Computed values

Ge–O bond cleavage in Ge(OH)₃-OGe(OH)₃ (a cluster model of GeO₂) by H₃PO₄ in aqueous solution, no additional explicit H2O molecules, 1 mol/L etchant, associative route by r²SCAN-D4/SMD//B3LYP-D4 (remark: this method missed its lab check; the change with temperature is unreliable) → log10 of the Eyring rate per bond in s⁻¹ (80 °C, 1 mol/L of etchant) 7.6, log10 of the Eyring rate per bond in s⁻¹ (160 °C, 1 mol/L of etchant) 7.5
aqueous-phase oxidation of SiH₂-Si at its Si-Si bond (edge site, H-passivated Si10 cluster, (100) model) by H₂O₂ with HCl, concerted oxidation pathway, 3 extra explicit waters, 1 mol L⁻¹ pre-associated etchant by LC-ωPBE-D3(BJ)/SMD//B3LYP-D4 (remark: this method missed its lab check; the change with temperature is unreliable) → log10 of the Eyring rate per bond in s⁻¹ (80 °C, 1 mol/L of preassociated etchant) -10.7